Task: estimate the LC-ωPBE-D3(BJ)/SMD//B3LYP-D4 result for the aqueous cleavage of the Si-O bond of Si(OH)2-O in the ring Si(OH)2O(Si(OH)2O) (a cluster model of strained SiO2) by OH⁻ (3 further explicit waters, etchant at 1 mol/L, associative path) (remark: this method missed its lab check).
Answer: relative Gibbs energy of the pre-reactive complex (25 °C, separated reactants as zero) -32.4 kJ mol⁻¹, free energy of activation from the separated reactants to the first transition state at 25 °C (Si–O bond formation with 2 hydrogen transfers) 6.7 kJ mol⁻¹, G_rel of the intermediate (adduct, 25 °C, separated reactants as reference) -58.7 kJ mol⁻¹, Gibbs free energy change ΔG on going from the separated reactants to the second TS (Si–O scission) at 25 °C -54.1 kJ mol⁻¹ and ΔGPC relative to isolated reactants (T = 25 °C) -106.2 kJ mol⁻¹